First-principles data

RPBE//r²SCAN+rVV10 predicts that the reaction Al* + 3 F* + 2 Si(CH3)3(OCH3)(g) → Al vacancy + AlF(OCH3)2(g) + 2 SiF(CH3)3(g) at a top Al atom (originally bonded to 2 O and 2 F) on amorphous Al₂O₃ film surface carrying 7.2 fluorine atoms per nm² (1.11 nm^2 surface supercell) (remark: r2SCAN+rVV10 missed its lab check on which materials etch; one patch of a glass that a learned potential made; the surface is metastable, as it has a lower form) has an overall reaction energy per atom removed of 1.59 eV.

DFT (r2SCAN) predicts that the point defect v_{Al}⁰ in hexagonal Ti₂AlC (space group P6₃/mmc, #194) (referenced to elemental Al) (remark: not checked against measurements) has a defect formation energy of 3.06 eV.